Calculations on ordered Ta0.5Nb0.5P (Imm2) with LAK (remark: doubtful: it includes the strain energy of another functional's geometry) yield an energy relative to the C2 order of -0.470 meV/atom.

With SCAN, we obtain for Li2TaNbO6 (C2/m) (remark: doubtful: it includes the strain energy of another functional's geometry) an energy relative to the C2 order of -0.116 meV/atom.